First-principles data

SevenNet-0 (machine-learned potential) predicts that NaCrTeS4 (P2/m) (-3% uniaxial strain along [010]) has an atomic volume of 23.3 Å^3/atom.